BaAu₂SnS₄ (barium gold tin sulfide) [C222₁] / r2SCAN+rVV10 and r2SCAN / strongest infrared line: 321 cm-1 / strongest infrared line's intensity: 250 km/mol / total infrared intensity: 1525 km/mol / highest polar longitudinal frequency: 353 cm-1
cotunnite-type strontium hydride / r²SCAN / strongest infrared line: 571 cm-1 / strongest infrared line's intensity: 1577 km/mol / total infrared intensity: 5976 km/mol / highest polar longitudinal frequency: 1118 cm-1
AlKSiO₄ [P31c] / r²SCAN / strongest infrared line: 986 cm-1 / strongest infrared line's intensity: 1783 km/mol / total infrared intensity: 4358 km/mol / highest polar longitudinal frequency: 1130 cm-1
ZrSrGeO₅ [C2/c] / r²SCAN / strongest infrared line: 512 cm-1 / strongest infrared line's intensity: 1654 km/mol / total infrared intensity: 7731 km/mol / highest polar longitudinal frequency: 821 cm-1
LiMnF₄·H₂O [Pnma] / r2SCAN+U and HSE06 / strongest infrared line: 3721 cm-1 / strongest infrared line's intensity: 943 km/mol / total infrared intensity: 3965 km/mol / highest polar longitudinal frequency: 3752 cm-1
BaSb2B4O12 [C2/c] / r²SCAN / strongest infrared line: 1355 cm-1 / strongest infrared line's intensity: 2560 km/mol / total infrared intensity: 16355 km/mol / highest polar longitudinal frequency: 1463 cm-1
Hg₂ZnS₃ (mercury zinc sulfide) [P3m1] / r²SCAN / strongest infrared line: 182 cm-1 / strongest infrared line's intensity: 1305 km/mol / total infrared intensity: 2245 km/mol / highest polar longitudinal frequency: 327 cm-1
CaRh₂O₄ (calcium rhodium oxide) [Pnma] / r²SCAN / strongest infrared line: 604 cm-1 / strongest infrared line's intensity: 600 km/mol / total infrared intensity: 3566 km/mol / highest polar longitudinal frequency: 668 cm-1
InS (indium monosulfide) [Pnnm] / r²SCAN / strongest infrared line: 229 cm-1 / strongest infrared line's intensity: 289 km/mol / total infrared intensity: 806 km/mol / highest polar longitudinal frequency: 322 cm-1
Ag₂PdF₄ (silver palladium fluoride) [I4/mmm] / r²SCAN / strongest infrared line: 503 cm-1 / strongest infrared line's intensity: 532 km/mol / total infrared intensity: 982 km/mol / highest polar longitudinal frequency: 543 cm-1
KN₅ (potassium pentazolate) [Pnma] / r²SCAN / strongest infrared line: 157 cm-1 / strongest infrared line's intensity: 58.5 km/mol / total infrared intensity: 229 km/mol / highest polar longitudinal frequency: 1258 cm-1
double perovskite InBa₂SbO₆ / r²SCAN / strongest infrared line: 624 cm-1 / strongest infrared line's intensity: 3158 km/mol / total infrared intensity: 7706 km/mol / highest polar longitudinal frequency: 715 cm-1
SrTeSe₂ [Pm] / r2SCAN+rVV10 and r2SCAN / strongest infrared line: 156 cm-1 / strongest infrared line's intensity: 256 km/mol / total infrared intensity: 1236 km/mol / highest polar longitudinal frequency: 204 cm-1
IrSiTe [P21/c] / r²SCAN / strongest infrared line: 338 cm-1 / strongest infrared line's intensity: 457 km/mol / total infrared intensity: 1571 km/mol / highest polar longitudinal frequency: 446 cm-1
MgSiAsP [I2₁2₁2₁] / r²SCAN / strongest infrared line: 463 cm-1 / strongest infrared line's intensity: 334 km/mol / total infrared intensity: 1626 km/mol / highest polar longitudinal frequency: 492 cm-1
γ-AlLiSiO₄ / r²SCAN / strongest infrared line: 942 cm-1 / strongest infrared line's intensity: 450 km/mol / total infrared intensity: 4533 km/mol / highest polar longitudinal frequency: 1146 cm-1
rhombohedral aluminum carbide [R3̄m] / r²SCAN / strongest infrared line: 428 cm-1 / strongest infrared line's intensity: 3364 km/mol / total infrared intensity: 10795 km/mol / highest polar longitudinal frequency: 874 cm-1
ScNH₃Cl₃ [P1̄] / r2SCAN+rVV10 and r2SCAN / strongest infrared line: 3414 cm-1 / strongest infrared line's intensity: 581 km/mol / total infrared intensity: 3081 km/mol / highest polar longitudinal frequency: 3506 cm-1
BaNd₂PtO₅ (barium neodymium platinum oxide) [P4/mbm] / r²SCAN / strongest infrared line: 587 cm-1 / strongest infrared line's intensity: 1545 km/mol / total infrared intensity: 7183 km/mol / highest polar longitudinal frequency: 693 cm-1
WLuO₄Cl [P1̄] / r²SCAN / strongest infrared line: 910 cm-1 / strongest infrared line's intensity: 1274 km/mol / total infrared intensity: 4925 km/mol / highest polar longitudinal frequency: 1008 cm-1
CaZrAs₂O₈ [I4̄m2] / r²SCAN / strongest infrared line: 767 cm-1 / strongest infrared line's intensity: 3521 km/mol / total infrared intensity: 9494 km/mol / highest polar longitudinal frequency: 955 cm-1
cadmoselite (cadmium selenide) / r2SCAN+rVV10 and r2SCAN / strongest infrared line: 169 cm-1 / strongest infrared line's intensity: 199 km/mol / total infrared intensity: 308 km/mol / highest polar longitudinal frequency: 207 cm-1; vs measured: zone-centre LO phonon 210 cm⁻¹
SrBi₂O₆ (strontium bismuth oxide) [P6₃/mcm] / r²SCAN / strongest infrared line: 451 cm-1 / strongest infrared line's intensity: 2735 km/mol / total infrared intensity: 5213 km/mol / highest polar longitudinal frequency: 586 cm-1
Y₂MgVO₆ (yttrium magnesium vanadium oxide) [P2₁/c] / r2SCAN+U and HSE06 / strongest infrared line: 341 cm-1 / strongest infrared line's intensity: 973 km/mol / total infrared intensity: 10347 km/mol / highest polar longitudinal frequency: 752 cm-1
Tl₃TaS₄ (thallium tantalum sulfide) [I4̄3m] / r2SCAN+rVV10 and r2SCAN / strongest infrared line: 400 cm-1 / strongest infrared line's intensity: 1231 km/mol / total infrared intensity: 2126 km/mol / highest polar longitudinal frequency: 419 cm-1
Tm2Cu(SO4)2(TeO3)2 [P-1] / r2SCAN and HSE06 / strongest infrared line: 1186 cm-1 / strongest infrared line's intensity: 2358 km/mol / total infrared intensity: 14428 km/mol / highest polar longitudinal frequency: 1252 cm-1
C₈H₁₂FeK₂N₁₂ [R3̄] / r2SCAN+rVV10 and r2SCAN / strongest infrared line: 3379 cm-1 / strongest infrared line's intensity: 5302 km/mol / total infrared intensity: 18460 km/mol / highest polar longitudinal frequency: 3643 cm-1
Cu2NiO4 [I41/a] / r2SCAN+U and HSE06 / strongest infrared line: 671 cm-1 / strongest infrared line's intensity: 714 km/mol / total infrared intensity: 2244 km/mol / highest polar longitudinal frequency: 708 cm-1
Gd₃ONSe₂ [C2/m] / r2SCAN and HSE06 / strongest infrared line: 334 cm-1 / strongest infrared line's intensity: 1386 km/mol / total infrared intensity: 5767 km/mol / highest polar longitudinal frequency: 649 cm-1
NdHF₁₀B₂ [P2₁/m] / r²SCAN / strongest infrared line: 3285 cm-1 / strongest infrared line's intensity: 2324 km/mol / total infrared intensity: 8606 km/mol / highest polar longitudinal frequency: 3339 cm-1
Ca₆Co₃FeO₁₂ (calcium cobalt iron oxide) [C2] / r2SCAN+U and HSE06 / strongest infrared line: 328 cm-1 / strongest infrared line's intensity: 3038 km/mol / total infrared intensity: 14769 km/mol / highest polar longitudinal frequency: 676 cm-1
MgGeS₃O₁₂ [R3c] / r²SCAN / strongest infrared line: 949 cm-1 / strongest infrared line's intensity: 1992 km/mol / total infrared intensity: 12830 km/mol / highest polar longitudinal frequency: 1350 cm-1